Simulation summary

Crystal & Symmetry & Case & Functional & Remark & Result \\
\hline
cyclo[CCH2CH2CHCCH2CHCH] adsorbed on Rh(100) & - & - & r2SCAN+rVV10//rev-vdW-DF2 & the same calculation in rev-vdW-DF2 missed its lab check & formation energy (against CH4(g) and H2(g)) 6.83 eV \\
reaction Zr(C2H5)CpCl2* + H* → ZrCpCl2* + C2H6* on Al-terminated D023-ZrAl3(110) & - & - & harmonic transition-state theory on RPBE//rev-vdW-DF2 & a bond is so stretched that an adsorbate may be little more than its pieces; the barrier may be far too high, as the path may not begin at the reactant's lowest pose; the path may not begin at the reactant's pose & log10 of the forward rate constant in s⁻¹ (200 °C, per site at unit coverages) 5.9; log10 of the forward rate constant in s⁻¹ (300 °C, per site at unit coverages) 7.1; log10 of the forward rate constant in s⁻¹ (400 °C, per site at unit coverages) 8.0 \\
hydroxylated monoclinic ZrO2(-111), with 4.5 bridging OH per nm² & - & C atom (bonded to 3 H and N; C-N 1.47 Å; one of 3 alike) of intact adsorbed Zr(NEtMe)4, coverage 0.75 per nm² & r2SCAN+rVV10 & a bond of the surface opens & shortest bond length C-H 1.09 Å; longest bond length C-H 1.10 Å; height above the adsorbate-free surface's top heavy atom 1.4 Å \\
HfB2 & P6/mmm & F trapped at a vacancy of Hf, F next to 6 B and 2 Hf & RPBE on rescaled r2SCAN geometries & not checked against measurements & binding energy of interstitial F to the vacancy (positive if they attract, without zero-point energy) 3.13 eV; binding energy of interstitial F to the vacancy (positive if they attract, with zero-point energy from r2SCAN) 3.17 eV \\